Computed values

Crystal	Case	Functional	Remark	E$_{bulk}$(parent crystal, same strain) − E$_{bulk}$(monoclinic P21/c, unstrained) [meV per cation]
slab model of the cubic ZrO$_{2}$ (111) surface (Fm-3m, free-standing, 5 cation layers)	in-plane lattice strained +3% biaxially, without adsorbates, symmetry held	LDA on r²SCAN+rVV10 geometries	not checked against measurements	183.2
polar o-phase (Pca21) Hf$_{0.5}$Zr$_{0.5}$O$_{2}$ (011) film with 8 layers of metal ions and vacuum on both sides	clean slab, biaxial strain of -3%, polar axis along c, alternating Hf/Zr layers	one-shot HSE06 on r²SCAN+rVV10 orbitals and geometries	not checked against measurements	141.1